Computed values

Compound & Case & Theory & Remark & Result \\
\hline
a-Al$_2$O$_3$ (7.2 OH/nm²) & reaction BuCCH → C6H9* + H* (by C-H scission; BuCCH = 1-hexyne), in-plane cell area 1.11 nm² & r2SCAN+rVV10 & one patch of a glass that a learned potential made; the slab has a lower form & H–O separation at the saddle point for the bond that forms 1.17 Å; C–Al separation at the saddle point for the bond that forms 2.09 Å; C–H separation at the saddle point for the bond that breaks 1.43 Å; lower limit on the imaginary-mode wavenumber at the TS 750 cm^-1 \\
amorphous SiO$_2$ after drying, with exposed, strained Si and a free OH coverage of 1.4 per nm² & reaction GeH4 → GeH3* + H* (with the H going to the surface's O, opening one of the surface's Si-O bonds), in-plane cell area 1.45 nm² & r2SCAN+rVV10 & one patch of a glass that a learned potential made; the slab has a lower form & H–O separation at the saddle point for the bond that forms 1.32 Å; Ge–Si separation at the saddle point for the bond that forms 2.64 Å; Ge–H separation at the saddle point for the bond that breaks 1.81 Å; O–Si separation at the saddle point for the bond that breaks 1.94 Å; lower limit on the imaginary-mode wavenumber at the TS 1084 cm^-1 \\